crystal & symmetry & case & method & remark & result \\
\hline
rhombohedral Ca2 Rh3 Ti1 & R$\bar{3}$m & - & PBEsol+DMFT & - & largest persistent d-electron local moment in the paramagnet 0.183 μB; maximum equal-time d-shell moment 1.607 μB; quasi-particle mass in units of the bare band mass 1.133 \\
orthorhombic Co3 Ru1 Si8 & Cmmm & at a pressure of 12 GPa & r²SCAN & - & V/N 12.4 Å³/atom \\
Ti4CoAl3 & Cm & -1% biaxial strain in the (001) plane & HSE & - & electronic density of states near the Fermi level (within about 0.2 eV) 0.508 states/eV per atom; energy difference ΔE with respect to the unstrained lattice 1.573 meV atom⁻¹; mean biaxial stress (tension positive) -1.632 GPa \\
gamma-MnS & P6$_{3}$mc & spin-parallel state & HSE12s & - & net magnetic moment μ 2.50 Bohr magnetons per atom \\
rhombohedral Mg1 Te7 Zn6 & R3m & biaxial ε$_{∥}$ = +1.5%, (11$\bar{2}$0) plane & GGA-PBEsol & - & V/N 29.2 Å³/atom \\
triclinic I5 Nb1 & P$\bar{1}$ & at a pressure of 4 GPa & r²SCAN+D3(BJ) & - & longest Nb–neighbour distance in the first coordination sphere 2.883 Å; volumetric strain -15.74 % \\
CaCu3PdZn2 & Fmm2 & +1.6% biaxial strain in the (001) plane, other dimensions held & r²SCAN & - & energy difference ΔE with respect to the unstrained lattice 5.350 meV atom⁻¹; mean biaxial stress (tension positive) 3.477 GPa \\
AlO & Imm2 & - & PBE0 & - & theoretical minimum direct band gap 4.052 eV \\
TiAg & I41/amd & - & r²SCAN-L & - & electronic density of states near the Fermi level (within about 0.2 eV) 0.708 states/eV per atom; average Fermi velocity 3.451 10⁵ m/s; spin polarisation of the electronic states near the Fermi level 18.85 %; largest single-site spin moment (m$_{max}$) 1.147 μB; energy difference ΔE with respect to the P4/mmm phase -59.85 meV atom⁻¹ \\
orthorhombic Be2 S1 Se2 Zn1 & Cmc2$_{1}$ & - & GGA-PBEsol & - & m$_{h}$* (harmonic average over directions) 0.478 m0 \\
monoclinic Cs2 Hg2 Te3 & C2/m & sheared by +4.5% between the [100] and [010] axes & HSE & - & theoretical E$_{gap}$ 0.88 eV \\
orthorhombic Br1 C1 N1 & Pmmn & - & r²SCAN+D3(BJ) & - & V/N 21.8 Å³/atom \\
tetragonal Co1 Ni6 Sb1 & P4/mmm & - & GGA-PBEsol & - & V/N 11.5 Å³/atom \\
cubic Ag1 Pd1 Ti2 & Fm$\bar{3}$m & - & r²SCAN-L & - & electronic density of states near the Fermi level (within about 0.2 eV) 1.177 states/eV per atom; average Fermi velocity 2.624 10⁵ m/s; spin polarisation of the electronic states near the Fermi level 34.29 %; largest single-site spin moment (m$_{max}$) 0.780 μB \\
orthorhombic ordered AlAs$_{0.5}$Sb$_{0.5}$ & Aem2 & - & MACE-MPA-0 (machine-learned potential) & without LO-TO splitting & highest-frequency Γ mode without LO–TO splitting 317 cm⁻¹ \\
rhombohedral B2 C1 Pu1 & R$\bar{3}$m & biaxially strained by +4.5% in the (10$\bar{1}$0) plane, cell otherwise fixed & r²SCAN & - & net magnetic moment μ 1.20 Bohr magnetons per atom \\
orthorhombic Al2 Mg1 Se4 & Aem2 & - & MS-PBEl & doubtful: it includes the strain energy of another functional's geometry & E − E(I$\bar{4}$ ordering) 20.83 meV atom⁻¹ \\
tetragonal Cd4 Cu1 Pd5 & P4/mmm & uniaxially strained by +4.5% along [110], zero transverse strain & r²SCAN & - & average nearest-neighbor distance 2.756 Å; minimum distance from Pd to its nearest neighbors 2.599 Å; longest Pd–neighbour distance in the first coordination sphere 3.119 Å \\
monoclinic Ba1 O3 Pb2 & C2/c & at a pressure of 2 GPa & r²SCAN & - & cell length a 5.676 Å; b 11.06 Å; unit-cell edge length c 7.946 Å; density 7.993 g/cc; average nearest-neighbor distance 2.267 Å; mean Pb-site bond distance (CN = 3) 2.217 Å \\
tetragonal Cd1 K2 O4 Ti1 & I$\bar{4}$ & sheared by +2.25% between the [001] and [110] axes & PBEsol+DMFT & - & largest persistent d-electron local moment in the paramagnet 0.037 μB; maximum equal-time d-shell moment 1.221 μB \\
NaLi2Rh3S6 & R-3 & - & mTASK & - & theoretical minimum direct band gap 1.690 eV \\
AgAlZr2O6 & Pmm2 & - & GGA-PBEsol & - & formation energy from the elements -2.62 eV per atom \\
trigonal Ir2 La9 Sn3 & P$\bar{3}$m1 & - & PET-OMat-S (machine-learned potential) & - & formation energy from the elements -0.54 eV per atom \\
tetragonal As1 Cu1 F1 Sr1 & P4/nmm & - & r²SCAN & - & electronic density of states near the Fermi level (within about 0.2 eV) 0.356 states/eV per atom \\